Computed values

At the DFT (LDA) level, Br_Se (site 7 of 7) in trigonal ordered Hf0.2Zr0.8Se1.4Te0.6 [#156] (1 in 21) shows a mean density of states in a window of roughly ±0.4 eV centred on EF of 0.314 states/eV per atom.
According to HSE12s, neutral V_Ag in rhombohedral Mg4Ag2Cu [#166] (28-atom cell) has a mean density of states in a window of roughly ±0.4 eV centred on EF of 0.300 states/eV per atom.
According to r²SCAN+SOC, neutral Bi_In (site 1 of 3) in rhombohedral In4Bi3 [#148] (28-atom cell) has a mean density of states in a window of roughly ±0.4 eV centred on EF of 0.477 states/eV per atom.
According to mBEEF, a neutral N interstitial in CaCo2SiGe [I4mm] (25-atom cell) has a mean density of states in a window of roughly ±0.4 eV centred on EF of 0.432 states/eV per atom.
According to rev-vdW-DF2, tetragonal HfSnTe2 [#99] has a mean density of states in a window of roughly ±0.4 eV centred on EF of 0.657 states/eV per atom.
At the DFT-r2SCAN level, Al substituting for Cd (site 1 of 2) in Cd4SnSe5 [C2/m] (1 in 12) shows a mean density of states in a window of roughly ±0.4 eV centred on EF of 0.080 states/eV per atom.
According to DFT-HSE06, tetragonal La2Ni4AuSb3 [#115] has a mean density of states in a window of roughly ±0.4 eV centred on EF of 0.354 states/eV per atom.
At the vdW-DF2 level, neutral V_Si (8-fold site) in trigonal Sr3Si5 [#157] (48-atom cell) shows a mean density of states in a window of roughly ±0.4 eV centred on EF of 0.316 states/eV per atom.
At the DFT-r2SCAN level, monoclinic Co2PtAl4 [#12] shows a mean density of states in a window of roughly ±0.4 eV centred on EF of 0.403 states/eV per atom.
According to DFT-PBEsol, hexagonal MgFe2 [#194] has a mean density of states in a window of roughly ±0.4 eV centred on EF of 0.991 states/eV per atom, an electron spin polarization in an energy window around EF of -9.64 %, a modulus of rigidity (Hill average) of 74.53 GPa, an E_VRH of 150.5 GPa, an elastic constant C11 of 183.9 GPa and an elastic constant C12 of 22.78 GPa.
At the HSE12s level, Sc4Ag2CuAl [R-3m] shows a mean density of states in a window of roughly ±0.4 eV centred on EF of 0.579 states/eV per atom.
At the optB88-vdW level, Ga_Pb (site 1 of 2) in rhombohedral Pb2ZrNbO6 [#160] (1 in 8) shows a mean density of states in a window of roughly ±0.4 eV centred on EF of 0.305 states/eV per atom.
At the DFT-HSE06 level, neutral V_Ga (site 2 of 3) in orthorhombic Sc2RhGa8 [#65] (33-atom cell) shows a mean density of states in a window of roughly ±0.4 eV centred on EF of 0.285 states/eV per atom.
At the optB88-vdW level, Se_Te in tetragonal MgPd7As2Te2 [#139] (1 in 4) shows a mean density of states in a window of roughly ±0.4 eV centred on EF of 0.418 states/eV per atom.
According to DFT-r2SCAN, Fe substituting for Au in TiAu2 [I4/mmm] (1 in 18) (remark: doubtful) has a mean density of states in a window of roughly ±0.4 eV centred on EF of 0.494 states/eV per atom, an electron spin polarization in an energy window around EF of 7.76 %, a cell spin magnetic moment of 2.094 Bohr magnetons and a maximum atom-resolved spin moment of 2.595 Bohr magnetons.
At the DFT-PBEsol level, Co_Rh (site 2 of 2) in monoclinic RhSi2 [#12] (1 in 12) shows a mean density of states in a window of roughly ±0.4 eV centred on EF of 0.281 states/eV per atom.
At the HSE12s level, W_Ni in tetragonal NiAl2O4 [#141] (1 in 4) shows a mean density of states in a window of roughly ±0.4 eV centred on EF of 0.000 states/eV per atom, a cell spin magnetic moment of 2 Bohr magnetons and a maximum atom-resolved spin moment of 1.785 Bohr magnetons.
According to DFT-r2SCAN, Cl_N in cubic V3Ga2N [#213] (1 in 4) has a mean density of states in a window of roughly ±0.4 eV centred on EF of 0.662 states/eV per atom.
At the DFT-PBEsol level, Ni substituting for Pd in La2PdAs2 [P63/mmc] (1 in 6) shows a mean density of states in a window of roughly ±0.4 eV centred on EF of 0.281 states/eV per atom.
At the DFT-HSE06 level, neutral V_Zr in monoclinic ordered Zr0.25Ti0.75Si0.875Ge0.125 [#8] (32-atom cell) shows a mean density of states in a window of roughly ±0.4 eV centred on EF of 0.352 states/eV per atom.
According to HISS, Nb2Pt3S8Se2 [P-3m1] has a mean density of states in a window of roughly ±0.4 eV centred on EF of 0.244 states/eV per atom.
At the DFT-HSE06 level, Ba_La in monoclinic CaLa2CoBi [#10] (1 in 12) shows a mean density of states in a window of roughly ±0.4 eV centred on EF of 0.459 states/eV per atom.
At the DFT-PBEsol level, orthorhombic Ca4Ir2PdPtN4 [#69] shows a mean density of states in a window of roughly ±0.4 eV centred on EF of 0.368 states/eV per atom and an energy relative to the composition-weighted average of Ca2IrPtN2 and Ca2IrPdN2 in their Pmmm forms of -1.266 meV/atom.
At the r²SCAN+SOC level, Sb_Nb in cubic Nb3Au [#223] (4.17% Sb) shows a mean density of states in a window of roughly ±0.4 eV centred on EF of 1.024 states/eV per atom.